Cu₂ScO₄ in #131
functional: DFT-r2SCAN
magnetic moment: 0.00 μB per atom

zinc fluoroberyllate in #88
functional: r²SCAN+rVV10
magnetic moment: 0.00 μB per atom

Rb3La2Ta3O12 in R-3m
functional: DFT-r2SCAN
magnetic moment: 0.00 μB per atom

Cs2InBi in R3
functional: DFT-r2SCAN
magnetic moment: 0.00 μB per atom

PrPaO₄ in #141
functional: DFT-r2SCAN
remark: 4f moments left out
magnetic moment: 0.00 μB per atom

Hf₃ZrN₄ in #221
functional: DFT-PBE
magnetic moment: 0.00 μB per atom

TaFeP in #62
functional: DFT-PBEsol
magnetic moment: 0.00 μB per atom

Zr3BeC3 in R3m
functional: DFT-r2SCAN
magnetic moment: 0.00 μB per atom